DFT results

rev-vdW-DF2 run on Pt in place of one Rh atom in the top plane of the stepped Rh(211) surface (remark: this method missed its lab check on pure metals) finished: energy to replace one rhodium atom with platinum using the elemental solids as reservoirs = -0.44 eV, segregation energy relative to the equivalent site 4.5 Å below the surface (negative if this site is favored) = -0.39 eV
ωB97M-V//ωB97X-D3(BJ) run on gaseous BBr3, name: boron tribromide finished: vertical ionization potential = 10.58 eV, adiabatic IP = 10.37 eV
ωB97M-V without VV10//ωB97X-D3(BJ) run on gaseous SiF2(NH2), name: amidodifluorosilicon finished: electric dipole moment = 2.83 D
PBE0-D3(BJ)/SMD//B3LYP-D4 run on splitting of In(OH)2(H2O)-OIn(OH)2(H2O) (In2O3 model cluster) at the In–O bond by H2O2 (its O–O bond remaining unbroken) under aqueous conditions, 3 further explicit waters, etchant at 1 mol/L, a path on which the metal first binds the new group (remark: this method missed its lab check; includes the metal's uptake of water; the metal may hold too few waters; forms with a further bridge, which can be much lower, were left out) finished: product-complex free energy at 25 °C, referenced to the free reactants = -10.4 kJ/mol
DFT-r2SCAN run on •C≡Si3 defect near the SiO2/4H-SiC(11-20) interface, 0.8 Å into the 4H-SiC from interface 2, total charge 0, reaction: C• + H2 → C-H + H (remark: one path at one site in one model; the same calculation in HSE06 missed its lab check) finished: initial-state energy on the reaction path, measured from the bare neutral dangling bond and isolated H2 = 0.05 eV, TS energy referenced to the separated reactants, neutral dangling bond and gas-phase H2 = 0.95 eV, formation energy of the final state from the neutral dangling bond and gas-phase H2 = 0.37 eV, reaction energy referenced to isolated reactants, with the products fully separated = 0.41 eV
r2SCAN+rVV10 run on free-standing ML h-BN containing the Sn_B–H adatom complex finished: lowest-energy charge state for a mid-gap Fermi level = 0.00 e
B2GP-PLYP-D3(BJ)//ωB97X-D3(BJ) run on gaseous TaOI⁻, doublet, anion of: iodooxotantalum finished: E_el(quartet) − E_el(doublet) = 0.29 eV
rev-vdW-DF2 run on CH3OH adsorbed on O-precovered Ru(0001) with 11.8 O atoms per nm², 1.02 nm² cell finished: minimum adsorbate–surface O–Ru distance = 2.21 Å, max. C-H bond length (adsorbate) = 1.10 Å, C–O bond distance in the adsorbate = 1.46 Å, O–H bond distance in the adsorbate = 0.98 Å
rev-vdW-DF2 run on N adlayer on the W(110) surface, 1.14 nm² cell (remark: the surface itself rearranges; a forced packing, past saturation) finished: integral formation energy per adsorbate at 16.7 nm⁻², referred to gaseous N2 = -0.93 eV
DFT-PBEsol run on Cl substituting for Ni at the Σ5 (310)[001] symmetric tilt grain boundary in CsCl-type NiAl, one solute atom per 0.78 nm² (remark: not checked against measurements; the solute relaxes over 1 Å off that site) finished: impurity segregation energy at the most favourable site with respect to a substitutional lattice site in bulk NiAl (negative = exothermic) = -1.73 eV
PBE0-D3(BJ) run on gas-phase reaction Co(acac)(C4H6) → Co(acac) + butadiene, C4H6: butadiene, acac: acetylacetonato (remark: not checked against measurements; a ground state's spin is unsure) finished: reaction enthalpy for bond cleavage at 298 K = 201.7 kJ/mol, molar reaction entropy Δ_rS_m at 298 K and 1 bar = 188 J/(mol K)
DFT-HSE06 run on alpha-Al2O3 in R-3c, No. 167, nitrogen–vacancy complex (N(O)–V(O)), charge +2, spin 1/2, about C1 symmetry, nucleus: O with 4 Al at 1.86 to 2.03 Å, 2.5 Å from the atom with the most spin finished: site-projected net spin of p character (PAW sphere) = 0.022 electrons
rev-vdW-DF2 run on Ge(100)-(2×1), with one H on each dimer atom, band of the Ge-Si stretch of Si bonded to three C and Ge (mixed with the motion of the slab's own bonds; one mode per cell) at the reacting site after the step Ge-H* + SiMe3(NMe2) → Ge-SiMe3* + HNMe2, 1.3 nm² cell (remark: the product may have lower forms) finished: harm. freq. = 327 cm^-1
PBE0-D3(BJ)//ωB97X-D3(BJ) run on gaseous [MgF2]2, name: magnesium difluoride dimer (remark: not checked against measurements) finished: adiabatic IP = 11.81 eV, vertical electron affinity (VEA) = 0.68 eV, AEA (anion rearranges) = 1.45 eV, vertical detachment energy of the rearranged negative ion = 2.48 eV
PBE0-D3(BJ) run on gas-phase reaction MoOF4 → MoOF3 + F finished: reaction enthalpy for bond cleavage at 298 K = 419.2 kJ/mol, molar reaction entropy Δ_rS_m at 298 K and 1 bar = 173 J/(mol K)
r2SCAN-D4//ωB97X-D3(BJ) run on OH⁻ + Ta(OH) fragmentation channel in DEA to gaseous Ta(OH)2 (remark: not checked against measurements; a ground state's spin is unsure) finished: thermochemical reaction threshold ΔE(0 K) = 4.45 eV
DFT-r2SCAN run on Σ89 (13 3 0)[001] symmetric tilt grain boundary in bcc Mo (remark: not checked against measurements) finished: work of separation (W_sep) = 4.73 J m⁻²
B2GP-PLYP-D3(BJ)//ωB97X-D3(BJ) run on gaseous Co(NO)⁺, doublet, cation of: nitrosylcobalt finished: E_el(quartet) − E_el(doublet) = 0.17 eV
DD-PBE0 on HSE06 geometries run on zinc-blende GaP in F-43m, No. 216, gallium monovacancy (V(Ga)), charge 0, spin 3/2, about Td symmetry, nucleus: P with 3 Ga at 2.36 Å, with the most spin, mean of 4 alike finished: atomic spin population (Voronoi partitioning) = 0.493 electrons
harmonic transition-state theory on optB88-vdW//rev-vdW-DF2 run on CNH2* dissociation into NH2* and C* on the Al-terminated Al3Ti(110) surface (remark: the same calculation in rev-vdW-DF2 missed its lab check on barriers; a lower minimum than the products' lies just after the saddle) finished: log10 of the reverse reaction rate per site in s⁻¹ at unit coverages and 300 °C = 0.0
CCSD(T)//ωB97X-D3(BJ) run on removal of one hydrogen atom from an isolated GeH(OH)2 molecule to leave Ge(OH)2 (remark: not checked against measurements) finished: bond cleavage energy at 0 K = 1.06 eV
DFT-HSE06 run on an N vacancy near the interface of Si3N4 on Si(001), 1.6 Å into the amorphous Si3N4 from interface 2, at a site bonded to 3 Si (remark: one site in one model; one charge is only metastable; the glass itself may hold the carrier; this method missed its lab check) finished: E_t − E_v (+1/-1), a-Si3N4 = 3.43 eV, E_CBM(a-Si3N4) − ε(+1/-1) = 1.01 eV, energy of the 0/-1 charge transition level above the valence-band maximum of silicon = 1.83 eV, trap depth below the Si conduction band, 0/-1 transition = -0.70 eV, E_t − E_v (0/-1), a-Si3N4 = 3.29 eV, E_CBM(a-Si3N4) − ε(0/-1) = 1.15 eV
B2GP-PLYP-D3(BJ)//ωB97X-D3(BJ) run on formation of the CHF2CFOCH2CF3⁺/F⁻ ion pair in electron collisions with free CF3CH2OCF2CHF2 molecules, parent molecule: 1,1,2,2-tetrafluoroethyl 2,2,2-trifluoroethyl ether (remark: not checked against measurements) finished: thermochemical reaction threshold ΔE(0 K) = 9.35 eV
PBE0-D3(BJ)//ωB97X-D3(BJ) run on gas-phase dissociative ionization e⁻ + LuMe3 → LuMe2⁺ + CH3 + 2 e⁻ (remark: not checked against measurements) finished: thermochemical reaction threshold ΔE(0 K) = 8.66 eV
r2SCAN+rVV10 run on a 3-atom Rh cluster on TiN(111), with a full layer of NH in the places of the next N (remark: an idealized termination; this method missed its lab check; reactions weren't searched for, so a lower one may exist) finished: energy of the surface-bond-breaking configuration relative to the lowest-energy intact configuration = -1.13 eV
HSE06 on r2SCAN+rVV10 geometries run on M-phase (P21/c) Hf0.5Zr0.5O2 (100) film with 6 layers of metal ions and vacuum on both sides, Hf and Zr in alternate planes, with 2 × (O replaced by NH) on each face per 27 Å² cell (remark: not checked against measurements) finished: surface formation energy (mean of both faces, relative to the crystal and free NH3 and H2O at 0 K) = 2.6 J m⁻², excess energy over the bulk monoclinic (P21/c) polymorph and free NH3 and H2O molecules at 0 K = 755.3 meV per cation, reaction energy relative to the bare film per O replaced by NH, with NH3 consumed and H2O released (negative if favorable) = 0.797 eV
ωB97M-V//ωB97X-D3(BJ) run on gaseous OsS, name: osmium monosulfide (remark: not checked against measurements) finished: vertical ionization potential = 8.49 eV
transition-state theory on rev-vdW-DF2//r2SCAN+rVV10 run on Si(100)-2×1 slab with one NH2 on every dimer atom on one side of the row and one H on every dimer atom on the other, reaction N-H* + GaMe3 → N-GaMe2* + CH4 (first ligand exchange), 1.18 nm² cell (remark: r2SCAN+rVV10 missed its lab check on barriers) finished: log10 of the number of barrier crossings per second per free site from the gas at 1 Torr and 100 °C = -3.8, log10 of the number of barrier crossings per second per free site from the gas at 1 Torr and 200 °C = -3.0, log10 of the number of barrier crossings per second per free site from the gas at 1 Torr and 300 °C = -2.4, log10 of the number of barrier crossings per second per free site from the gas at 1 Torr and 400 °C = -2.0, log10 k for the surface reaction of the adsorbed reactant (k in s⁻¹, 100 °C) = -0.9, log10 k for the surface reaction of the adsorbed reactant (k in s⁻¹, 200 °C) = 2.3
r2SCAN+rVV10//rev-vdW-DF2 run on AlH3(N(CH3)3) adsorbed on Al-terminated θ-CuAl2(001) precovered with 2.2 dmap per nm², 1.83 nm² cell, dmap: 1-dimethylamino-2-propoxide (remark: the same calculation in rev-vdW-DF2 missed its lab check on clean surfaces; the surface itself rearranges) finished: E_ad (negative = bound) = -1.25 eV
transition-state theory on r2SCAN+rVV10 run on amorphous Si3N4 film surface with NH2 and NH site densities of 4.3 and 4.3 nm⁻², respectively, tricarbonyl(cycloheptatriene)molybdenum adsorbed on a full inhibitor layer of acetic acid (bound by AcOH + NH2* → C2H3O2* + NH3; 4.3 per nm²), 1.16 nm² cell, gas at 10 Pa (remark: not checked against measurements; one patch of a glass that a learned potential made; the slab has a lower form; with estimated vibrations) finished: log10(equilibrium coverage) of the molecularly adsorbed species at 250 °C, as a fraction of sites and with reactions neglected = -6.4
DFT-HSE06 run on low quartz (SiO2), hydrogen–hydrogen complex (H(i)–H(i)), charge -1, spin 1/2, about C2 symmetry, nucleus: O with 2 Si at 1.58 to 1.69 Å, 2.61 Å from the atom with the most spin, mean of 2 alike (remark: this charge is never the stable one) finished: site-projected net spin of p character (PAW sphere) = 0.015 electrons
r2SCAN+rVV10 run on a shorted capacitor of polar (Pca21) Hf0.5Zr0.5O2 (001) between Pt(110) electrodes, 8 cation planes thick, ordered alloy, fcc Pt strained to fit the film, abrupt single-domain model, polarization counted from cubic fluorite, polarized from bottom to top, with one O moved from the film's outermost layer into the electrode at the bottom interface, one per 79 Å², neutral cell (remark: not checked against measurements; the electrode is strained by up to 5.7%; an electrode reconstructed; the defect is spread over several sites) finished: minimum vacancy–zirconium separation after structural relaxation = 2.08 Å, minimum vacancy–platinum separation after structural relaxation = 1.47 Å, minimum vacancy–oxygen separation after structural relaxation = 2.27 Å, minimum vacancy–hafnium separation after structural relaxation = 2.23 Å, distance from the moved O to the nearest Pt (after relaxation) = 1.96 Å